{"formula": "Al₄ScYN₆", "sg": "Cm", "xc": "PBE", "E_f [eV per atom]": -1.44}
{"formula": "ZrTiGe2Si2", "sg": "C2", "case": "(100) surface, 8.7 Å film", "xc": "PBEsol", "specific surface energy [J m⁻²]": 1.65}